First-principles data

(101) surface of α-cristobalite SiO₂ with 4.9 Q³ silanols/nm², band of the bend of CH bonded to two C and Ru (mixed with the skeletal bend at CH bonded to two C and Ru; the 5th highest in wavenumber of 8 such; one mode per cell) at the reacting site after the step Ru(chd)(CO)3 → Ru(chd)(CO)2* + CO (chd = 1,3-cyclohexadiene), 1.6 nm² cell by r2SCAN+rVV10 (remark: such values missed their lab check in r2SCAN+rVV10; the product may have lower forms) => harmonic frequency 1028 cm^-1
H/Si(001)-(2×1) (fully covered apart from the reacting sites), band of the antisymmetric Ge-H stretch of GeH2 bonded to two Ge (one mode per cell) at the reacting site after the step Ge2H6(g) → Ge2H5* + H* (at the two atoms of one dimer (bare Si and bare Ge)), 2.4 nm² cell by rev-vdW-DF2 (remark: the product may have lower forms) => harmonic frequency 2038 cm^-1